ωB97X-D3(BJ) run on gaseous MnH(CO)2⁻, quartet, anion of: dicarbonylhydridomanganese finished: d(Mn–H) = 1.718 Å, centre-to-ligand Mn–C distance = 1.918 Å, θ_C-Mn-C = 75 °, angle between the Mn–C and Mn–H bonds = 143 °